Simulation summary

Bis(ethylcyclopentadienyl)ruthenium adsorbed on a full inhibitor layer of butyl(dimethylamino)dimethylsilane (bound by SiMe2(nBu)(NMe2) + H* → SiC6H15* + C2H7N; 0.7 per nm²) on methylated amorphous SiO2 (a model of SiOCH), with 2.8 Si-CH3 and 1.4 OH per nm² (1.45 nm² cell, gas at 10 Pa) was studied in transition-state theory on optB88-vdW//r²SCAN+rVV10 (remark: not checked against measurements; one patch of a glass that a learned potential made; the slab may have a lower form; with estimated vibrations), where its log10 of the equilibrium site occupancy (fraction of sites) by the intact molecule at 250 °C, neglecting reactions equals -6.5.